Simulation summary

When an ordered monolayer of the carboxylic acid C5H10O2 (R-COOH → RCOO* + H*, R = butyl, H* on a surface anion) on bare tetragonal SrTiO3(001), SrO-ended (packing density 4.95 molecules/nm², 3 per supercell) is calculated with BEEF-vdW on rev-vdW-DF2 geometries (remark: not checked against measurements), the per-molecule reaction energy ΔEr (from the uncoated surface and gaseous reactant, ΔEr < 0 favorable) is -2.00 eV.